DFT results

compound & space group & system & functional & remark & substitution energy [eV] \\
\hline
zircon-type lutetium orthovanadate & - & substitutional La impurity at the Lu site (La_{Lu}), 1 in 6 & HSE06 hybrid DFT & - & 0.2 \\
Pb5Cd2Se2Te5 & Cm & P substituting for Te (site 2 of 5), 1 in 15 & N12 & doubtful: it includes the strain energy of another functional's geometry & 1.3 \\
HfZrS2Te2 & - & Nb substituting for Hf in a sheet, 1 in 6 & vdW-DF2 & doubtful: it includes the strain energy of another functional's geometry & 1.9 \\
2H-gallium(II) sulfide & - & substitutional Te impurity at the S site (Te_{S}), 1 in 16 & rVV10 & - & 1.2 \\
TiSrBaSe4 & P21/m, No. 11 & substitutional Nb impurity at the Ti site (Nb_{Ti}), 1 in 4 & r2SCAN+D3(BJ) & - & 2.0 \\
ordered W1.5Mo0.5CuAl5 & P4/mmm, No. 123 & substitutional Ge impurity at the Al site (Ge_{Al}) (next to 6 Al, 2 Cu, 1 Mo and 3 W), 1 in 20 & PET-MAD-S 1.6 (machine-learned potential) & - & 0.5 \\
LiH2OCl & Pmma, No. 51 & substitutional F impurity at the O site (F_{O}), 1 in 8 & DFT (PBEsol) & doubtful: the cell's symmetry or starting geometry may have kept it from a lower structure & 4.1 \\
monoclinic Pt3Si & - & substitutional Sn impurity at the Si site (Sn_{Si}), 1 in 8 & PET-MAD-S 1.6 (machine-learned potential) & - & 1.2 \\
MoW6Ta & Cmmm, No. 65 & substitutional Cr impurity at the Mo site (Cr_{Mo}), 1 in 4 & DFT (PBEsol) & - & 0.5 \\
WNb5C2N4 & P3m1, No. 156 & substitutional P impurity at the N site (P_{N}) (site 4 of 4), 1 in 16 & r2SCAN+SOC & - & 3.0 \\
Pd5Mg2P2 & P4/mmm, No. 123 & substitutional Au impurity at the Pd site (Au_{Pd}) (14-fold site), 1 in 20 & DFT (PBEsol) & - & 0.3 \\
GeSb2Se2Te2 & Cm, No. 8 & substitutional Bi impurity at the Te site (Bi_{Te}) (next to 3 Ge and 3 Sb), 1 in 12 & r2SCAN+rVV10 & - & 0.6 \\
ZnHf2 & I4/mmm, No. 139 & substitutional Zr impurity at the Hf site (Zr_{Hf}), 1 in 18 & PET-OMat-S (machine-learned potential) & - & 0.0 \\
Al6Ba5 & P-6m2, No. 187 & substitutional Rb impurity at the Ba site (Rb_{Ba}) (5-fold site), 1 in 15 & MACE-MPA-0 (machine-learned potential) & - & 1.1 \\
ordered Ge1.5Si1.5C2 & Imm2, No. 44 & substitutional In impurity at the Ge site (In_{Ge}) (site 1 of 3), 1 in 15 & rMS-RPBEl & doubtful: it includes the strain energy of another functional's geometry & 0.6 \\
Co2Y5Si & Fmmm, No. 69 & substitutional Zn impurity at the Co site (Zn_{Co}) (site 1 of 2), 1 in 8 & AM05 & doubtful: it includes the strain energy of another functional's geometry & -0.3 \\
GaCr8Ta3 & P3m1, No. 156 & substitutional Mo impurity at the Cr site (Mo_{Cr}) (site 2 of 4), 1 in 24 & revTPSS & doubtful: it includes the strain energy of another functional's geometry & 0.4 \\
AlZnY2 & Amm2, No. 38 & substitutional Sn impurity at the Zn site (Sn_{Zn}), 1 in 6 & optPBE-vdW & doubtful: it includes the strain energy of another functional's geometry & -0.8 \\
V6RhPt & Pm-3 & Ir substituting for Rh, 1 in 4 & AM05 & doubtful: it includes the strain energy of another functional's geometry & -0.7 \\
D022 NbPd3 & I4/mmm & Zn substituting for Pd (site 2 of 2), 1 in 27 & r2SCAN+SOC & doubtful: it includes the strain energy of another functional's geometry & 0.4 \\
NbNi9Si2 & P4/mmm & Pd substituting for Ni (site 1 of 4), 1 in 36 & r2SCAN meta-GGA & - & 0.4 \\
Sr2Ir3O8 & C2/m & N substituting for O (site 3 of 3), 1 in 16 & vdW-DF-cx & doubtful: it includes the strain energy of another functional's geometry & 2.4 \\
La4Mg3 & Cmmm, No. 65 & substitutional Sn impurity at the Mg site (Sn_{Mg}), 1 in 12 & DFT-LDA & doubtful: it includes the strain energy of another functional's geometry & -1.6 \\
CaAuGa6 & P4/mmm & Cu substituting for Au, 1 in 4 & DFT (PBEsol) & - & 0.4 \\
CuAuSr2 & P21/m, No. 11 & substitutional Hf impurity at the Sr site (Hf_{Sr}) (next to 3 Au and 4 Cu), 1 in 16 & WC & doubtful: it includes the strain energy of another functional's geometry & 1.7 \\
Ir6Sc2B & Fm-3m, No. 225 & substitutional Nb impurity at the Sc site (Nb_{Sc}), 1 in 8 & r2SCAN+SOC & - & 0.2 \\
Cu3AsS4 & P-43m, No. 215 & substitutional Zn impurity at the As site (Zn_{As}), 1 in 8 & HSE06 hybrid DFT & - & 0.4 \\
ZrTl2F6 & P-3m1, No. 164 & substitutional In impurity at the Tl site (In_{Tl}), 1 in 6 & LAK & doubtful: it includes the strain energy of another functional's geometry & 0.4 \\
Co2FeScSb2 & Pmn21, No. 31 & substitutional Cu impurity at the Co site (Cu_{Co}) (next to 1 Fe, 4 Sb and 3 Sc), 1 in 8 & r2SCAN meta-GGA & - & -0.1 \\
wurtz-stannite Cu2MgSiS4 & - & substitutional Ga impurity at the Si site (Ga_{Si}), 1 in 4 & DFT (PBEsol) & - & 0.5 \\
Al11RuY & C2/m, No. 12 & substitutional Sr impurity at the Y site (Sr_{Y}), 1 in 4 & HSE06 hybrid DFT & - & 0.7 \\
TaTi3C & C2/m, No. 12 & substitutional P impurity at the C site (P_{C}), 1 in 6 & PET-MAD-S 1.6 (machine-learned potential) & - & 0.7 \\